Simulation summary

As measured, NbC (NaCl type, Fm-3m) has a band gap of 0 eV (a metal, no gap). Within DFT (r2SCAN), orthorhombic NbC (niobium carbide) (Immm) is found to have a theoretical electronic band gap of 0.0 eV.
Within PBE+D3(BJ), a sheet of rhombohedral MoSeTe (R3m) (1-layer) is found to have a mean NN distance of 2.600 Å, a thickness t measured between outermost atomic centres of 3.499 Å and a unit-cell parameter a of 3.392 Å.
rhombohedral ordered Mg0.5Zn0.5GeO3 (R3) was studied in DFT (PBE), where its volume per atom equals 10 Å³/atom.
Within rev-vdW-DF2, a sheet of monoclinic SnTiSSe3 (Pm) (N = 2 layers) is found to have an electronic density of states near the Fermi level (within about 0.2 eV) of 0.209 states/eV per atom.
Within hybrid DFT (HSE06), a (11-20) film of ordered Cd0.5Hg0.5Te (slab thickness ca. 9 Å, Miller indices {110} in the underlying cubic lattice, S substitution at the outermost Te positions) is found to have an IP of 5.9 eV.
Within DFT (PBE), a neutral Al-on-Sb antisite (site 5 of 5) in In2Al3Sb5 (Cm) (30-atom cell, from the pure elements) is found to have an energy of formation of 2.0 eV.
A neutral N vacancy (V_N) (next to 1 Ga and 3 In) in trigonal Al2GaIn3N6 (P3m1) (simulation box of 36 atoms) was studied in DFT (PBE) (remark: doubtful), where its total spin magnetic moment of the cell equals 0.122 μ_B and its maximum local spin moment equals 0.012 μ_B.
Within DFT (r2SCAN), a neutral Sc interstitial in ScTe (P63/mmc) (32-atom cell) is found to have a largest displacement of a host atom of 0.298 Å.